First-principles data

We ran r²SCAN+rVV10//rev-vdW-DF2 on the reaction Ni(tmeda)Cl2* + SiCl3* → Ni(tmeda)Cl* + SiCl4* on Ni/Si-terminated NiSi(010) (axes b < a < c) (tmeda: tetramethylethylenediamine) (remark: the same calculation in rev-vdW-DF2 missed its lab check) and found that its activation energy E_a (reference: reactants adsorbed separately) is 1.88 eV.